## diffusion of the interstitial B along the (103)[010] symmetric tilt grain boundary in C11b WSi2
GGA-PBEsol results
remark: not checked against measurements
segregation energy relative to the same defect in bulk WSi2 (negative = favourable): -1.51 eV

## conversion of surface-bound Mo(N(CH3)2)4 into Mo(CH3NCH2)(N(CH3)2)3* and an adsorbed H atom on a (321) molybdenum surface with a coadsorbed NH layer of 10.8 per nm², lateral cell area: 1.67 nm²
rev-vdW-DF2 results
remark: this method missed its lab check on clean surfaces' barriers; the clean surface was searched harder than the layer; it binds differently on the clean surface
ΔE_TS relative to the clean surface (gas-phase reference for both): 4.00 eV

## iridium (Ir) (Fm-3m), free-standing 3.11 nm thick (111) film, 14 atomic layers thick, top surface covered by an ordered nitrogen overlayer at 7.8 atoms nm⁻²
r²SCAN results
remark: this method missed its lab check on elements' work functions; the adsorbed layer is unstable against desorbing as molecules
WF (avg. of top and bottom faces): 5.89 eV

## O-dosed single-layer MoS2, 5.7 O per nm², recoil ejection of SO2 from the surface, collective outward-normal kick to SO2, 2 S-O and 1 S-Mo surface bonds, S 1.18 Å below the highest atom, 1.40 nm² cell, 0 K
r2SCAN molecular dynamics results
remark: not checked against measurements; may be off, as the trajectory didn't conserve energy well; the threshold for a recoil of one of its atoms alone could be quite different
recoil threshold E_th, S removed as SMoO6: 3.25 eV

## gaseous MoCl5(hmds), name: (bis(trimethylsilyl)amido)pentachloromolybdenum
ωB97M-V//ωB97X-D3(BJ) results
remark: the ion is at best metastable
positive-ion energy change on relaxing from the neutral's geometry (ion undergoes rearrangement): -2.09 eV

## adsorbate-free Al(111), Cl atom (in Cl4W; bonded to W, and to Al of the surface; one of 2 alike) of the adsorbed product of the step WCl5 → WCl4* + Cl*, surface concentration Γ = 0.91 nm⁻²
PBEsol ΔSCF on r2SCAN+rVV10 geometries results
remark: its lab check passed, but had no case like this; the product may have lower forms
Cl 2p3/2 core-level binding energy (CLBE, Fermi-level reference, aligned to one measured peak): 199.15 eV

## amorphous Si3N4 slab bearing 4.3 NH2 and 4.3 NH per square nanometer of surface, etch step (*N)2(*NH)SiF + HF(g) + HF(g) → (*N)2SiF2 + *NH2 + HF(g) (HF breaking the Si-N back bond (to *NH), with a second HF as the proton's relay), reacting Si: initial d(Si-F) = 1.61 Å, d(Si-N) = 1.70, 1.78, 1.82 Å, 1.70 Å bond broken, 1.16 nm² supercell
HSE06-D3(BJ)//r2SCAN+rVV10 results
remark: not checked against measurements; a proton is already shared or passed in the adsorbed state; one patch of a glass that a learned potential made; one site of one small amorphous model; the surface is metastable, as it has a lower form
pre-reaction coadsorption energy of the two molecules (negative values indicate binding): -1.65 eV

## amorphous In-Ga-Zn-O (In:Ga:Zn = 5:1:6), Zn atom (bonded to 4 O; 2.30 Å from the defect) at an O vacancy with one H 3.3 Å away (charge -1; as H on metal; the missing O was bonded to 2 In and 2 Zn; the metals nearest to the vacant site are In at 1.6 Å, Zn at 1.8 Å, Zn at 2.0 Å, Zn at 2.3 Å and Zn at 3.6 Å)
HSE06 on r2SCAN geometries results
remark: such values missed their lab check; a learned potential made the glass; it may ionize in a larger cell; metals trap two of the electrons, and in HSE06 such forms are almost never as stable as charge +1; the sign means little, as η is near 1
electric quadrupole interaction constant C_Q(⁶⁷Zn): -27.0 MHz

## (100) surface of HfF4 with one extra HfF4 unit, reaction Hf(OCH3)* + F* + CH3OH(g) → Hf(OCH3)2* + HF(g) at the added Hf atom (originally bonded to 6 F), A = 1.52 nm² per surface cell
r2SCAN+rVV10 results
remark: not checked against measurements
reaction energy ΔE for taking up the ligand: 0.06 eV

## V_O near the a-La2O3/a-HfO2 interface, within a-HfO2, 5.4 Å beyond interface 1, first shell of 3 Hf
HSE06 results
remark: one site in one model; the carrier is trapped on other atoms nearby
net spin moment of the cell at charge -1: 1 Bohr magnetons
closest Hf–Hf distance across the vacancy at charge -1: 3.08 Å
largest Hirshfeld atomic magnetic moment, on Hf, in charge state -1: 0.31 Bohr magnetons

## aqueous conversion of [Zn(C7H3NO4)(H2O)4] (octahedral, singlet, ligand bound by 1 carboxyl O and 1 ring N) to [Zn(C7H3NO4)(H2O)2] (trigonal bipyramidal, singlet, ligand bound by 2 carboxyl O and 1 ring N), balanced by liquid water; ligand, in any protonation state: dipicolinate
PBE0-D3(BJ)/SMD//B3LYP-D4 with no outer waters results
remark: not checked against measurements
standard Gibbs energy change at 25 °C: -22.3 kJ/mol

## 2H-MoTe2 (P63/mmc), interstitial Ru
HSE06 results
remark: a lower state may be missing; less sure for a partly filled d or f shell; a charge may not be stable; this method missed its lab check
transition level ε(-1/-2) measured from the VBM: 1.20 eV
transition level ε(-1/-2) measured down from the CBM: 0.01 eV

## h-boron nitride, B-site Mg neighboring antisite N on the B sublattice, q = +2, C1, experimental lattice constants
GGA-PBEsol results
length of the defect's shortest N-N bond: 1.279 Å

## protonolysis reaction SiF2(NH2)2(g) + NH3(g) → SiF(NH2)3(g) + HF(g)
transition-state theory with Eckart tunneling on ωB97M-V//ωB97X-D3(BJ) results
remark: this method missed its lab check on rates
base-10 logarithm of the limiting high-pressure rate constant k_∞ in cm³ molecule⁻¹ s⁻¹ at 100 °C: -25.8
base-10 logarithm of the limiting high-pressure rate constant k_∞ in cm³ molecule⁻¹ s⁻¹ at 200 °C: -23.4
base-10 logarithm of the limiting high-pressure rate constant k_∞ in cm³ molecule⁻¹ s⁻¹ at 300 °C: -21.8
base-10 logarithm of the limiting high-pressure rate constant k_∞ in cm³ molecule⁻¹ s⁻¹ at 400 °C: -20.6

## amorphous In2O3 (a-In2O3), In atom (bonded to 6 O; 3.50 Å from the defect) at interstitial H (charge +1; as a hydroxyl; nearest metals In at 2.4 Å, In at 2.4 Å, In at 2.5 Å, In at 2.7 Å and In at 3.5 Å)
LAK on r2SCAN geometries results
remark: such values missed their lab check, which had only other elements; a learned potential made the glass; the structure isn't a minimum in HSE06
¹¹⁵In quadrupole coupling C_Q (eQV_zz/h): -103 MHz

## amorphous indium zinc oxide with an atomic In:Zn ratio of 5:1, In atom (bonded to 6 O; to 5 O without the defect; 2.77 Å from the defect) at interstitial H (charge -1; as a hydroxyl; nearest metals Zn at 2.6 Å, In at 2.6 Å, In at 2.7 Å, In at 2.8 Å and In at 2.8 Å)
r²SCAN results
remark: not checked against measurements; a learned potential made the glass; it may ionize in a larger cell; metals trap two of the electrons, and in HSE06 such forms are almost never as stable as charge +1; includes a lasting rearrangement of the glass; without the cell's charged background, about 0.2 eV higher per unit of positive charge; with the core hole its sign may differ
initial-state indium 1s core-electron binding energy minus its mean value in the film without defects: -0.18 eV
initial-state ΔBE(In 1s) vs. the same atom without the defect: -0.15 eV

## hafnium carbide (HfC) (Fm-3m), F trapped at a vacancy of C, fluorine absorbed from gaseous F2 at a site bordered by 6 Hf, counting the cost of creating the vacancy by moving one C to its elemental phase
PBEsol on rescaled r2SCAN geometries results
remark: not checked against measurements
solution energy without ZPE correction: -3.01 eV
solution energy E_sol with r²SCAN ZPE: -3.00 eV

## cyclo[C(CHCHO)CHCHCHCH](ads) + O(ads) → cyclo[C(CHCO)CHCHCHCH](ads) + OH(ads) on Rh(100)
RPBE//rev-vdW-DF2 results
energy barrier measured from the isolated adsorbed reactants: 1.12 eV

## bulk crystalline MnCl2 (R-3m), etch reaction MnCl2(s) + CH3OH(g) → MnCl(OCH3)(g) + HCl(g)
rev-vdW-DF2//r2SCAN+rVV10 results
remark: only r2SCAN+rVV10 has a lab check's verdict
total reaction energy per atom removed: 2.60 eV

## amorphous InGaZnO4 with a low mass density of 5.24 g cm⁻³, O vacancy holding one H (charge 0; as H on metal; the missing O was bonded to 2 Ga and 1 Zn; nearest metals Zn at 1.8 Å, Ga at 2.0 Å, Ga at 2.8 Å, Ga at 3.7 Å and Ga at 4.0 Å)
r²SCAN results
remark: not checked against measurements; a learned potential made the glass; this form is never the stable one in HSE06
In, Ga and H hyperfine-induced ESR width (SD of the full spectrum about its centre): 664.3 mT
standard deviation σ of the entire In, Ga and H hyperfine pattern in ESR after removing the nucleus with the largest contribution: 15.5 mT
spin PR (fraction of the ~170-atom supercell): 0.023

## the gas-phase oxidative addition IrCl(CO)3 + SiH2Cl2 → Ir(SiH2Cl)Cl2(CO)3
PBE0-D3(BJ)//ωB97X-D3(BJ) results
remark: the same calculation in ωB97M-V missed its lab check on transition metals' reaction enthalpies
ΔH_r(T = 298 K): 17.2 kJ/mol

## Si(001)-(2×1), otherwise clean, 1 subsurface C atom under the site, reaction BH2* → BH* + H* (decomposition of an adsorbed fragment; the group's H moves to a surface Si atom that is three or more bonds from its site, and its B atom bonds to a surface Si atom that is two bonds from its site) at the two atoms of one dimer (Si-BH2 and Si-H), lateral cell area of 2.36 nm²
RPBE//r2SCAN+rVV10 results
remark: r2SCAN+rVV10 missed its lab check on barriers; a further reaction gives a lower product; may be too high, as neighbouring dimers tilt alike at a saddle; the surface rearranged as it relaxed
E_a,rev: 1.03 eV

## single Ru adatom on Cl-covered Cu(111) (θ_Cl = 0.25 ML)
r2SCAN+rVV10 results
remark: this method missed its lab check on metal adatoms; the adatom is metastable, as it's lower once it enters or rearranges the surface; the added element's arrangement is assumed
E_ad, free-atom reference (negative for exothermic adsorption): -4.417 eV

## Ru(CO)4 on CO/Ru(0001) at a precoverage of 3.9 CO/nm², lateral cell area: 1.02 nm²
optB88-vdW//rev-vdW-DF2 results
remark: the same calculation in rev-vdW-DF2 missed its lab check on clean surfaces; a ligand is bound by another atom than usual; an adsorbed state may be short-lived
E_ads (negative if bound): -3.85 eV

## the reaction AlH3F* → AlH3* + F* on Al/Ru-terminated RuAl(110)
harmonic transition-state theory on rev-vdW-DF2 results
remark: this method missed its lab check on barriers
base-10 logarithm of the forward reaction rate constant in s⁻¹ at 200 °C: 8.5
base-10 logarithm of the forward reaction rate constant in s⁻¹ at 300 °C: 9.5
base-10 logarithm of the forward reaction rate constant in s⁻¹ at 400 °C: 10.1
lg(k_rev/s⁻¹) at 300 °C, site-normalised, unit coverages: 13.0

## dimerized Si(100) (2×1) with a monolayer of Cl, one on each dimer atom, surface Cl atom (bonded to Al of the adsorbate; 0.9 Å above the adsorbate-free surface's top heavy atom) beside reacted Al(NMe2)3 (turned into C6H18AlClN3 (with Cl from the slab, on Si)), surface concentration Γ = 0.85 nm⁻²
r2SCAN on r2SCAN+rVV10 geometries results
remark: other products may be lower
ground-state partial charge on Cl from Bader analysis: -0.81 e
Bader charge on core-ionised Cl, counting the hole's positive charge: -0.03 e

## reactant complex of the gas-phase oxidative addition Rh(Me-amd)(CO) + CH3CH2I → Rh(Me-amd)(C2H5)I(CO), singlet; Me-amd: N,N'-dimethylacetamidinate
PBE0-D3(BJ)//ωB97X-D3(BJ) results
remark: not checked against measurements
enthalpy relative to the separated reactants at 298 K: -114.1 kJ/mol

## interstitial Ca in amorphous Zr2Al2O7, charge state +2, averaged over cells
r²SCAN results
remark: a learned potential made the glass
Bader atomic charge of Ca at the migration starting point: 1.58 e
total magnetic moment in the initial state of migration: 0.0 Bohr magnetons
shortest interatomic distance to Ca in the initial state of migration: 2.20 Å
strain energy of the amorphous host at the initial state of the hop: 2.75 eV

## HZO (HfZrO4) (Pc), Hf-site Ga neighboring Hf-site Si, polar orthorhombic phase, Hf and Zr in alternate (001) planes, charge 0, spin 1/2, about C1 symmetry, nucleus: O with 1 Si at 1.74 Å and 1 Zr at 2.39 Å, with the most spin
HSE06 results
remark: a lower, rearranged state exists
¹⁷O principal hyperfine coupling constant (smallest in magnitude): 63.2 MHz
intermediate-magnitude principal value of the ¹⁷O hyperfine tensor: 63.6 MHz
¹⁷O principal hyperfine coupling constant (largest in magnitude): -274 MHz
core correction A_1c to the ¹⁷O Fermi-contact hyperfine coupling: 96.2 MHz

## Ga substituting for As near the interface of Al2O3 on In0.5Ga0.5As(110), interface 1 (Al2O3 on the upper (110) face of In0.5Ga0.5As), 5.1 Å into In0.5Ga0.5As, bonded to 2 Ga + 2 In
HISS results
remark: one site in one model; shallow levels aren't counted
thermodynamically stable charge state for E_F at the In0.5Ga0.5As valence band maximum: 1 e
stable defect charge state at E_F = E_C of In0.5Ga0.5As: -2 e

## SiH2Cl2 adsorbed on bare GaP(110), coverage 0.80 per nm², reacted: split into SiH2Cl (on P) and Cl (on Ga), 1 Si-Cl bond opened
rev-vdW-DF2//r2SCAN+rVV10 results
remark: the same calculation in r2SCAN+rVV10 missed its lab check; other products may be lower
E_ads for reactive adsorption from the gas phase (negative if exothermic): -1.19 eV

## layered hexagonal (held flat) AlN with Mg on 25% of the cation sites and Sn on 25% of the cation sites, stress-free, one quasi-random Al24Mg12Sn12N48 cell
r²SCAN results
remark: not checked against measurements
total energy relative to the wurtzite structure: 212.6 meV per formula unit